platinum iridium silicide Pt$_{3}$IrSi$_{4}$ in Cm, #8 by DFT (PBEsol) => mean density of states in a window of roughly ±0.4 eV centred on E$_{F}$ 0.222 states/eV per atom
ordered Ta$_{0.5}$Nb$_{0.5}$C in P$\bar{6}$m2, #187, +1.5% biaxial strain in the (0001) plane by BLYP => mean density of states in a window of roughly ±0.4 eV centred on E$_{F}$ 0.758 states/eV per atom
Bi$_{3}$Sb$_{3}$Se$_{4}$S$_{2}$ in P3m1, #156, neutral V$_\text{Sb}$ defect (site 3 of 3), 36-atom supercell by rev-vdW-DF2 => mean density of states in a window of roughly ±0.4 eV centred on E$_{F}$ 0.304 states/eV per atom
rutile CrO2 in P42/mnm, neutral O vacancy, 24-atom cell by PW91 => mean density of states in a window of roughly ±0.4 eV centred on E$_{F}$ 0.320 states/eV per atom, degree of spin polarisation around E$_{F}$ 99.22 %, net spin magnetic moment per cell 18 Bohr magnetons, highest spin magnetic moment among all atomic sites 2.273 Bohr magnetons
molybdenum cobalt nickel boride Mo$_{6}$CoNiB$_{6}$ in C2/m, #12 by DFT (r2SCAN) => mean density of states in a window of roughly ±0.4 eV centred on E$_{F}$ 0.389 states/eV per atom, Mo$_{3}$CoB$_{3}$–Mo$_{3}$NiB$_{3}$ mixing energy (Cmcm endmembers as reference) -2.445 meV atom⁻¹
Ag$_{9}$In$_{2}$Sn intermetallic in P2/m, #10, Cu$_\text{Ag}$ defect (site 4 of 4), 1 of 18 replaced by DFT (PBEsol) => mean density of states in a window of roughly ±0.4 eV centred on E$_{F}$ 0.295 states/eV per atom
CoP3 in Im-3, Ir substituting for Co, 1 in 8 by DFT (PBE) (remark: doubtful) => mean density of states in a window of roughly ±0.4 eV centred on E$_{F}$ 0.057 states/eV per atom
Ti$_{2}$CN in Pmmn, #59, Pb$_\text{Ti}$ defect (next to 2 C and 4 N), dopant: Pb, 6.25% by DFT (r2SCAN) => mean density of states in a window of roughly ±0.4 eV centred on E$_{F}$ 0.303 states/eV per atom
TaPt$_{3}$S$_{2}$Se$_{6}$ in Pm, #6, Sb$_\text{S}$ defect (next to 2 Pt and 1 Ta), 1 of 6 replaced by DFT (PBE) => mean density of states in a window of roughly ±0.4 eV centred on E$_{F}$ 0.259 states/eV per atom
Hf$_{6}$FeGa$_{2}$ intermetallic in P$\bar{6}$2m, #189, neutral Ga$_\text{Hf}$ defect (13-fold site), 27-atom supercell by DFT-LDA => mean density of states in a window of roughly ±0.4 eV centred on E$_{F}$ 0.926 states/eV per atom
CoAuSe4 in P21/c by RPBE => mean density of states in a window of roughly ±0.4 eV centred on E$_{F}$ 0.531 states/eV per atom
hafnium titanium nitride HfTi$_{2}$N$_{3}$ in P$\bar{3}$m1, #164, B$_\text{N}$ defect (next to 3 Hf and 3 Ti), 1 of 12 replaced by DFT (PBE) => mean density of states in a window of roughly ±0.4 eV centred on E$_{F}$ 0.369 states/eV per atom
Ge$_{5}$Si$_{2}$C in P3m1, #156, neutral C$_\text{Si}$ defect (site 1 of 2), 32-atom supercell by rev-vdW-DF2 => mean density of states in a window of roughly ±0.4 eV centred on E$_{F}$ 0.128 states/eV per atom
platinum palladium silicide PtPdSi$_{2}$ in Pmn2$_{1}$, #31, Ga$_\text{Si}$ defect (site 1 of 2), 1 of 16 replaced by optB88-vdW => mean density of states in a window of roughly ±0.4 eV centred on E$_{F}$ 0.247 states/eV per atom
AuGaAl in I-4m2, In substituting for Ga, under +4.5% of biaxial strain in the (001) plane, 1 in 8 by DFT (PBEsol) => mean density of states in a window of roughly ±0.4 eV centred on E$_{F}$ 0.294 states/eV per atom
WPt$_{6}$Al$_{6}$ intermetallic in Cm, #8, neutral V$_\text{Al}$ defect (site 2 of 4), 26-atom supercell by DFT (PBE) => mean density of states in a window of roughly ±0.4 eV centred on E$_{F}$ 0.430 states/eV per atom
scandium silicide Sc$_{5}$Si$_{3}$ in P6$_{3}$/mcm, #193 by TPSS => mean density of states in a window of roughly ±0.4 eV centred on E$_{F}$ 0.667 states/eV per atom
ScTiCo$_{4}$ intermetallic in F$\bar{4}$3m, #216 by DFT (PBEsol) => mean density of states in a window of roughly ±0.4 eV centred on E$_{F}$ 1.328 states/eV per atom, degree of spin polarisation around E$_{F}$ -33.30 %, highest spin magnetic moment among all atomic sites 0.857 Bohr magnetons
NaTi2O3 in P-3m1, F substituting for O (6-fold site), 16.7% F by TPSS => mean density of states in a window of roughly ±0.4 eV centred on E$_{F}$ 0.597 states/eV per atom
titanium cobalt silicide TiCoSi in Pnma, #62 by DFT (PBE) => mean density of states in a window of roughly ±0.4 eV centred on E$_{F}$ 0.794 states/eV per atom
ordered CaAs$_{2.5}$P$_{0.5}$ in Cm, #8 by DFT (PBEsol) => mean density of states in a window of roughly ±0.4 eV centred on E$_{F}$ 0.141 states/eV per atom, CaAs$_{3}$–CaP$_{3}$ mixing energy (C2/m endmembers as reference) 9.374 meV atom⁻¹
WSiC$_{2}$ in P6$_{3}$mc, #186, neutral V$_\text{C}$ defect (next to 3 Si and 1 W), 32-atom supercell by DFT (PBE) => mean density of states in a window of roughly ±0.4 eV centred on E$_{F}$ 0.415 states/eV per atom
HfTiCSi in Pmc2$_{1}$, #26, P$_\text{C}$ defect, 1 of 8 replaced by optB88-vdW => mean density of states in a window of roughly ±0.4 eV centred on E$_{F}$ 0.385 states/eV per atom
tantalum vanadium nitride TaVN$_{2}$ in Cm, #8 by DFT (PBE) (remark: doubtful) => mean density of states in a window of roughly ±0.4 eV centred on E$_{F}$ 0.247 states/eV per atom